According to r²SCAN, ScIn2AlN4 (R-3m) (at 8 GPa) has a V/N of 10.9 Å3/atom.
According to PET-OMAD-S+D3(BJ) (machine-learned potential), Be2SSe (I-42d) (-0.8% uniaxial strain along [100]) has a V/N of 15.0 Å3/atom.